Q: What does r2SCAN+rVV10 give for MoO2Cl2 adsorbed on a full inhibitor layer of aniline (bound by aniline → C6H6N* + ½ H2; 3.5 per nm²), less one molecule per cell, on W(110) surface covered by half a monolayer of oxygen on triply coordinated sites in a (2×1) pattern (1.70 nm² supercell)?
A: The minimum interatomic distance between O of the adsorbed molecule and W of the substrate surface is 2.04 Å, the vertical position of the precursor's Mo atom relative to the topmost non-hydrogen atom of the unperturbed layer, positive above is -2.4 Å and the Bader charge of the adsorbate is -1.06 e.